Calculated properties

Compound; Case; Functional; Einstein wavenumber ν̃_E in the stiffest direction with the remaining atoms held fixed [cm⁻¹]; Einstein-oscillator wavenumber ν̃_E for one atom vibrating along its second-stiffest axis in an otherwise rigid lattice [cm⁻¹]; Lowest principal Einstein frequency of the atom with the rest of the lattice held fixed [cm⁻¹]
3C-carborundum; C–H defect pair (C_{Si}–Hᵢ), 3C polytype, charge +1, C3v symmetry, atom: the defect's C, with 3 C and 1 H as neighbours; DFT (r2SCAN); 799; 799; 653